First-principles data

We ran GGA-PBEsol on magnesium silicon arsenide (MgSiAs₂) [#156] and found that its density of states within about 0.2 eV of the Fermi energy is 0.258 states/eV per atom and its mean Fermi speed is 2.959 10⁵ m/s.
When SiGe [#194] is calculated with PBE+D2 (remark: doubtful), the density of states within about 0.2 eV of the Fermi energy is 0.354 states/eV per atom.
We ran GGA-PBE on Ni₆BSi₂ [#189] (under uniaxial strain of +1.6% in the [0001] direction) and found that its density of states within about 0.2 eV of the Fermi energy is 0.431 states/eV per atom.
When HfSi2C3 [P3m1] is calculated with LDA, the density of states within about 0.2 eV of the Fermi energy is 0.239 states/eV per atom.
When Ti4Si3Ge [Cmmm] is calculated with LDA, the density of states within about 0.2 eV of the Fermi energy is 0.568 states/eV per atom.
When Fe₂PtNi [#10] (under uniaxial strain of +1.5% in the [010] direction) is calculated with WC, the density of states within about 0.2 eV of the Fermi energy is 0.933 states/eV per atom, the spin polarization P close to the Fermi level is -62.83 % and the largest atomic spin magnetic moment is 2.877 μ_B.
When GeHf₂C₂Sn [#156] is calculated with LDA, the density of states within about 0.2 eV of the Fermi energy is 0.339 states/eV per atom.
When Pt₂PdNiGe₄ [#6] (under 1.5 GPa) is calculated with PW91, the density of states within about 0.2 eV of the Fermi energy is 0.305 states/eV per atom.
We ran LAK on W₃Mo₂N₅ [#8] ((100) plane strained biaxially by +1%) and found that its density of states within about 0.2 eV of the Fermi energy is 0.499 states/eV per atom.
When Ag₂PdH₄ [#139] is calculated with r²SCAN, the density of states within about 0.2 eV of the Fermi energy is 0.046 states/eV per atom.
We ran GGA-PBEsol on Nb₂TiRe [#10] ((001) plane strained biaxially by +1.2%) and found that its density of states within about 0.2 eV of the Fermi energy is 1.007 states/eV per atom, its ΔE vs. the undeformed cell is 4.416 meV atom⁻¹ and its ⟨σ∥⟩ (tension positive) is 3.728 GPa.
When FeCoPtNi [#25] (under uniaxial strain of -1.6% in the [010] direction) is calculated with vdW-DF-C09, the density of states within about 0.2 eV of the Fermi energy is 1.042 states/eV per atom, the mean Fermi speed is 2.757 10⁵ m/s, the spin polarization P close to the Fermi level is -58.76 % and the largest atomic spin magnetic moment is 2.714 μ_B.
We ran PBEsol+SOC on PtPdSi₂ [#26] (shear strain of +4.5% between the [010] and [100] directions) and found that its density of states within about 0.2 eV of the Fermi energy is 0.267 states/eV per atom.
When LiSbS₂ [#47] (under 2 GPa) is calculated with GGA-PBEsol, the density of states within about 0.2 eV of the Fermi energy is 0.360 states/eV per atom and the mean Fermi speed is 5.309 10⁵ m/s.
We ran GGA-PBEsol on tellurium (Te) [#221] (shear strain of +1.5% between the [110] and [001] directions) (remark: doubtful: the differences between the cells may be largely numerical noise or rounding) and found that its density of states within about 0.2 eV of the Fermi energy is 0.575 states/eV per atom.
We ran WC on Mn₃Fe₃GaGe [#99] ((001) plane strained biaxially by +2.25%) and found that its density of states within about 0.2 eV of the Fermi energy is 0.826 states/eV per atom, its spin polarization P close to the Fermi level is 18.57 % and its largest atomic spin magnetic moment is 2.163 μ_B.